Computed values

Calculations on the gas-phase reaction GaH2(SH) → GaH2 + SH with PBE0-D3(BJ) yield a Ga-S distance to the leaving ligand in the reactant of 2.190 Å, a total Wiberg-Mayer bond order to the leaving ligand of 1.18, a relaxed force constant of the bond that breaks of 215 N/m, a Bader charge on the leaving ligand in the reactant of -0.47 e and an electronic dissociation energy to unrelaxed fragments of 380 kJ/mol.
Calculations on thermal atomic layer deposition of iridium on Ir(111) with Ir(EtCp)(CO)₂ as the precursor and N₂H₄ as the co-reactant (doses: 10 Pa for 2 s then 100 Pa for 10 s, with 5 s purges) with a mean-field microkinetic model on RPBE//rev-vdW-DF2 (worse than guessing on published processes) (remark: this model missed its lab check; the precursor already loosens a ligand as it lands; the model has no sink for the precursor's carbon, so any that stays limits growth; no growth of Ir; that may be false, as this functional puts deposition too far uphill) yield a net Ir growth per cycle (100 °C) of 0.00 atoms/nm².